Crystal, Method, Remark, Result
Fm3̄m KCl (100)/P6₃mc MgTe (101̄0), r2SCAN+rVV10 with HSE06 band edges, -, E_v(film) - E_v(substrate) -2.90 eV; E_c(film) - E_c(substrate) 0.576 eV
Ia-3 In2O3(100) on I4/mmm Ca2ZnN2(001), r2SCAN+rVV10 with HSE06 band edges, -, E_v(film) - E_v(substrate) -3.02 eV; E_c(film) - E_c(substrate) -2.01 eV
P4₂/mnm GeO₂ (110)/F4̄3m AlAs (110), r2SCAN+rVV10 with HSE06 band edges, -, E_v(film) - E_v(substrate) -2.06 eV; E_c(film) - E_c(substrate) -0.287 eV
F4̄3m ZnS (100)/I4/mmm Sr₄P₂O (001), r2SCAN+rVV10 with HSE06 band edges, -, E_v(film) - E_v(substrate) -1.22 eV; E_c(film) - E_c(substrate) 0.278 eV
I4₁/amd TbVO₄ (100)/I4₁/a HfGeO₄ (112), r2SCAN+rVV10 with HSE06 band edges, 4f levels left out, E_v(film) - E_v(substrate) -0.389 eV; E_c(film) - E_c(substrate) -2.18 eV
"R3̄m KSmS₂ (101̄1)/Fd3̄m Si (100), coincidence cell 4", r2SCAN+rVV10 with HSE06 band edges, 4f levels left out, E_v(film) - E_v(substrate) -1.85 eV; E_c(film) - E_c(substrate) 0.124 eV
"Cmce P (010)/I4/mmm CaO₂ (001), coincidence cell 2", r2SCAN+rVV10 with HSE06 band edges, -, E_v(film) - E_v(substrate) 1.39 eV; E_c(film) - E_c(substrate) -3.33 eV
P2/c YTaO₄ (001)/Pnma BaI₂ (100), r2SCAN+rVV10 with HSE06 band edges, -, E_v(film) - E_v(substrate) -2.46 eV; E_c(film) - E_c(substrate) -0.727 eV
Fm-3m Ar(100) on Fd-3m Si(100), r2SCAN+rVV10 with HSE06 band edges, -, E_v(film) - E_v(substrate) -5.91 eV; E_c(film) - E_c(substrate) 3.38 eV
"P63/mmc BaAgP(10-12) on P63/mmc MoSe2(0001), fit 2", r2SCAN+rVV10 with HSE06 band edges, -, E_v(film) - E_v(substrate) 1.01 eV; E_c(film) - E_c(substrate) 0.342 eV
I4̄2d AgAlS₂ (101)/Pbcm CaNb₂O₄ (100), r2SCAN+rVV10 with HSE06 band edges, -, E_v(film) - E_v(substrate) -1.60 eV; E_c(film) - E_c(substrate) -0.500 eV
F4̄3m CuCl (110)/Cmcm Ta₃N₅ (001), r2SCAN+rVV10 with HSE06 band edges, -, E_v(film) - E_v(substrate) 1.05 eV; E_c(film) - E_c(substrate) 1.17 eV
R3c LiNbO3(11-20) on P42/mnm MgF2(100), r2SCAN+rVV10 with HSE06 band edges, -, E_v(film) - E_v(substrate) 2.01 eV; E_c(film) - E_c(substrate) -2.59 eV
Ibam SiSe₂ (010)/I4̄2d AgGaSe₂ (101), r2SCAN+rVV10 with HSE06 band edges, -, E_v(film) - E_v(substrate) -1.05 eV; E_c(film) - E_c(substrate) 0.217 eV
F-43m SiC(110) on C2/c ZnSiO3(110), r2SCAN+rVV10 with HSE06 band edges, -, E_v(film) - E_v(substrate) 1.98 eV; E_c(film) - E_c(substrate) -1.34 eV
Fm3̄m ZrO₂ (111)/Fm3̄m Cs₂SnCl₆ (111), r2SCAN+rVV10 with HSE06 band edges, -, E_v(film) - E_v(substrate) 0.754 eV; E_c(film) - E_c(substrate) 1.83 eV
R3̄c AlF₃ (011̄2)/P2₁/c TaON (100), r2SCAN+rVV10 with HSE06 band edges, -, E_v(film) - E_v(substrate) -3.56 eV; E_c(film) - E_c(substrate) 4.11 eV
I4̄2m Cu₂ZnGeSe₄ (001)/P4/nmm LaSF (001), r2SCAN+rVV10 with HSE06 band edges, -, E_v(film) - E_v(substrate) 1.80 eV; E_c(film) - E_c(substrate) 0.244 eV
"P3̄m1 Sm₂O₂S (0001)/P4₂/mnm TiO₂ (110), coincidence cell 2", r2SCAN+rVV10 with HSE06 band edges, 4f levels left out, E_v(film) - E_v(substrate) 2.30 eV; E_c(film) - E_c(substrate) 2.86 eV
F4̄3m BP (110)/P4̄m2 Si₃Ge (112) [diamond structure (110)], r2SCAN+rVV10 with HSE06 band edges, -, E_v(film) - E_v(substrate) -0.168 eV; E_c(film) - E_c(substrate) 0.958 eV
F4̄3m AlSb (110)/P4mm PbTiO₃ (210), r2SCAN+rVV10 with HSE06 band edges, -, E_v(film) - E_v(substrate) 2.26 eV; E_c(film) - E_c(substrate) 0.953 eV
I4mm Pb₂ZrTiO₆ (110) [perovskite (100)]/Fm3̄m MgS (100), r2SCAN+rVV10 with HSE06 band edges, -, E_v(film) - E_v(substrate) -0.774 eV
Immm Sr₂PdO₃ (001)/P3̄m1 HfS₂ (0001), r2SCAN+rVV10 with HSE06 band edges, -, E_v(film) - E_v(substrate) 0.734 eV; E_c(film) - E_c(substrate) 0.918 eV
"F-43m SiGe(110) on Cmc21 Sr2Nb2O7(010), fit 2", r2SCAN+rVV10 with HSE06 band edges, -, E_v(film) - E_v(substrate) 3.46 eV; E_c(film) - E_c(substrate) 0.421 eV